Calculations on H1 Te1 Tl1 (space group #2) (-0.8% biaxial strain in the (100) plane) with B3LYP (remark: doubtful) yield a theoretical band gap of 0.6 eV.